Calculated properties

FeVTa<sub>2</sub> [Pm-3m, no. 221]; PET-OMat-S (machine-learned potential); bulk modulus: 199 GPa
CaLa2HfO6 [P21/c], (010) surface, 11.9 Å film; HSE06; mean distance to the nearest neighbour: 2.146 Å; distance between the film's outermost nuclei: 10.73 Å; shortest distance between two atoms: 1.935 Å
Nb<sub>6</sub>O [C2/m, no. 12], point defect V<sub>O</sub><sup>0</sup>, in the niobium-rich limit, using a cell of 28 atoms; HSE06 (remark: doubtful: it includes the strain energy of another functional's geometry); formation energy: 0.55 eV
NiCoSi [Pnma, no. 62], point defect Mo<sub>Co</sub>, with 25% molybdenum; TM; density of states within about 0.4 eV of the Fermi level: 0.727 states/eV per atom; spin polarisation near the Fermi level: -38.19 %; net spin moment of the cell: 3.671 μB; largest spin moment on one atom: 1.227 μB
MoV<sub>11</sub> [Immm, no. 71], (001)-oriented surface, 12.6 Å thin film; LDA; work function: 5.14 eV
Ta<sub>3</sub>Hf<sub>2</sub> [C2/m, no. 12]; GGA-PBEsol; lowest optical phonon at the zone centre (negative if imaginary): 50.63 cm⁻¹
HfSi<sub>3</sub>Ge<sub>3</sub>C<sub>7</sub> [Cm, no. 8]; r²SCAN; formation energy: 0.00 eV per atom
LiCNS [Pnma, no. 62], (010)-oriented surface, 5.4 Å thin film; N12-SX (remark: doubtful: the cells may differ in a second way, such as a distortion that only some of them made, so their differences needn't come from the stated change); theoretical band gap: 5.11 eV
Cu<sub>8</sub>Ag [C2/m, no. 12]; HSE06; density of states within about 0.4 eV of the Fermi level: 0.225 states/eV per atom
WRu2Ga [P4/mmm], Sn substituting for Ga, 1 in 8; GGA-PBEsol; density of states within about 0.4 eV of the Fermi level: 0.634 states/eV per atom
WCl<sub>4</sub> [C2/m, no. 12], point defect V<sub>Cl</sub><sup>0</sup> (site 2 of 3), simulation box of 40 atoms; MS-B86bl; net spin moment of the cell: 1 μB; largest spin moment on one atom: 0.355 μB
GaCoRuZr [F-43m, no. 216], point defect V<sub>Ga</sub><sup>0</sup>, simulation box of 32 atoms; r²SCAN; density of states within about 0.4 eV of the Fermi level: 0.454 states/eV per atom
Mg2Cd6S3Se5 [Cm], Sb substituting for Mg (site 1 of 2), 1 in 4; MS-B86bl (remark: doubtful: the moment doesn't fit the electron count, so bands are partly filled on this k-mesh); net spin moment of the cell: 0.853 μB; largest spin moment on one atom: 0.236 μB
In<sub>3</sub>AgPt<sub>2</sub>Y<sub>3</sub> [P-62m, no. 189]; GGA-PBEsol (remark: without LO-TO splitting); highest zone-center phonon: 175 cm⁻¹
BiBO3 [P21/c]; PBEsol+D3(BJ) (remark: doubtful: it includes the strain energy of another functional's geometry); formation energy: -1.86 eV per atom
In<sub>4</sub>ScN<sub>5</sub> [Cm, no. 8], (010)-oriented surface, 5.3 Å thin film; HSE06; ionization energy: 5.22 eV
CoRu<sub>2</sub>Sc<sub>3</sub> [Cmmm, no. 65], (010)-oriented surface, 19.9 Å thin film; LDA (remark: doubtful: it includes the strain energy of another functional's geometry); surface energy: 2.28 J/m²
Cu<sub>8</sub>Co [I4/mmm, no. 139], (001)-oriented surface, 5.3 Å thin film; r2SCAN+rVV10; work function: 4.72 eV
GaNiRuMg [F-43m, no. 216], point defect Ni<sub>Ga</sub><sup>0</sup>, 32-atom simulation cell, with respect to the elemental phases; MACE-MPA-0 (machine-learned potential); formation energy: 1.62 eV
Ta<sub>2</sub>ZnN<sub>4</sub> [Fd-3m, no. 227]; LDA; theoretical band gap: 0.18 eV
AlBaLiF<sub>6</sub> [P312, no. 149], (11-20)-oriented surface, 10.3 Å thin film; LDA (remark: doubtful: it includes the strain energy of another functional's geometry); surface energy: 0.68 J/m²
AlAgAuY [F-43m, no. 216]; GGA-PBEsol; elastic constant C44: 12.39 GPa; Poisson's ratio (Hill average): 0.438; longitudinal speed of sound in a polycrystal: 3.671 km/s; transverse speed of sound in a polycrystal: 1.219 km/s; elastic Debye temperature: 154.7 K
Li4Ba2AsP3 [Amm2]; r²SCAN; formation energy: -0.98 eV per atom
Bi<sub>2</sub>Te<sub>3</sub> [R3m, no. 160], 2D slab, thickness of 3 layers; HISS; electron effective mass: 0.10 electron masses
Al<sub>3</sub>Ru<sub>6</sub>NbTi<sub>2</sub> [P-3m1, no. 164], (10-10)-oriented surface, 7.4 Å thin film; HSE06; work function: 4.13 eV
CaSr<sub>4</sub>B<sub>3</sub>PN<sub>5</sub> [Pm, no. 6], pair in the far arrangement; LDA (remark: doubtful: it includes the strain energy of another functional's geometry); interaction energy of the pair (negative for attraction): -1.543 eV
Mg15Bi [P-6m2]; GGA-PBEsol; density of states within about 0.4 eV of the Fermi level: 0.445 states/eV per atom
PtCo<sub>3</sub>Fe<sub>2</sub> [P-3m1, no. 164]; r²SCAN; density of states within about 0.4 eV of the Fermi level: 0.679 states/eV per atom; spin polarisation near the Fermi level: -61.09 %; largest spin moment on one atom: 3.081 μB
IrMoNbZr [F-43m, no. 216], point defect V<sub>Mo</sub><sup>0</sup>, 32-atom simulation cell, with respect to the elemental phases; PET-MAD-S 1.6 (machine-learned potential); formation energy: 0.45 eV
Bi2Sb2S3Se3 [Pmc21], sheet, 1 layer; r2SCAN+D3(BJ)+SOC; formation energy: -0.20 eV per atom
Ni<sub>2</sub>PtTe<sub>3</sub>S<sub>3</sub> [R3, no. 146]; r2SCAN+rVV10; density of states within about 0.4 eV of the Fermi level: 0.410 states/eV per atom
ZnLiKTe<sub>2</sub> [C2/m, no. 12], (100)-oriented surface, 12.0 Å thin film; HSE06; ionization energy: 4.65 eV